DFT results

[HSE06] tetragonal double perovskite strontium zinc tungstate: calculated band gap = 4.71 eV
[MACE-MPA-0 (machine-learned potential)] Mg3CdZn2O6 in C222, neutral Mg vacancy (site 1 of 2), 48-atom cell, from the pure elements: formation energy = 6.29 eV
[PET-OMat-S (machine-learned potential)] rhombohedral ZnHfN2(11-20) surface in R-3m, d_slab = 13.2 Å: surface energy = 1.22 J/m²
[vdW-DF3-opt2] trigonal BaSc2S3(11-20) surface in P-3m1, d_slab = 5.7 Å (remark: doubtful: it includes the strain energy of another functional's geometry): surface energy = 0.96 J/m²
[r2SCAN] zinc-blende Si0.5Ge0.5 in F-43m, H atom occupying a Ge lattice site (HGe), 1/27 substitution (remark: doubtful): substitution energy = 2.95 eV
[r²SCAN+D3(BJ)-ATM] In5P4Sb in Cm (remark: doubtful): hole mass (harmonic mean over directions) = 0.129 m_e
[r²SCAN+D3(BJ)-ATM] tetragonal ScPd2Cu in P4/mmm, Zn atom occupying a Pd lattice site (ZnPd), 1/16 substitution: substitution energy = 2.00 eV
[MS-PBEl] orthorhombic iridium diboride (IrB2) in Pmmn: volume = 9.5 Å³ per atom
[LDA] hexagonal Al2C in P63/mmc, neutral Al on the C site (AlC), supercell size: 54 atoms, chemical potential limit: C-rich (remark: doubtful: it includes the strain energy of another functional's geometry): formation energy = 5.27 eV
[HISS] monoclinic SrCuMnTe3(001) surface in P21/m, d_slab = 9.0 Å (remark: doubtful: it includes the strain energy of another functional's geometry): surface energy = 0.23 J/m²
[PBEsol] CaNi3O4 in Pm-3n, P substituting for O, 1 in 16: density of states within about 0.4 eV of the Fermi level = 0.430 states/eV per atom, spin polarisation near the Fermi level = 0.45 %, net spin moment of the cell = 0.536 μB, largest spin moment on one atom = 0.105 μB
[r2SCAN] Mg2Y3Au3Zn in Amm2, (010) surface, 6.5 Å film: surface energy = 1.33 J/m²